Calculated properties

glassy HfO2, one N2 molecule, at one cell's bottleneck, centred 1.68 Å from the nearest atom of the undisturbed glass, closest contact N to O 1.74 Å by r2SCAN+rVV10 (remark: not checked against measurements; a learned potential made the glass; for the intact gas, which may also react with the glass; the gas reacts beyond the saddle; the gas is partly an ion, which semilocal DFT favours; a lower path may be missing) => permeation activation energy E_P (maximum along the most favorable pathway through the glass, measured from the free gas) 4.83 eV, diffusion barrier (highest point on the lowest-barrier path through the glass, relative to the lowest-energy site) 4.35 eV, change in the permeation barrier due to zero-point motion 0.08 eV
glassy Si4O5N2, one He atom, at one cell's bottleneck, in a ring of 6 Si, 3 N and 3 O atoms, centred 2.04 Å from the nearest atom of the undisturbed glass, closest contact He to O 2.27 Å by r2SCAN+rVV10 (remark: not checked against measurements; a learned potential made the glass) => permeation activation energy E_P (maximum along the most favorable pathway through the glass, measured from the free gas) 0.33 eV, diffusion barrier (highest point on the lowest-barrier path through the glass, relative to the lowest-energy site) 0.37 eV, change in the permeation barrier due to zero-point motion 0.05 eV